Computed values

[r²SCAN] TbMn6Ge6 [P6/mmm]: average net Bader charge per Tb atom = 1.49 e, average net Bader charge per Mn atom = 0.27 e, average net Bader charge per Ge atom = -0.51 e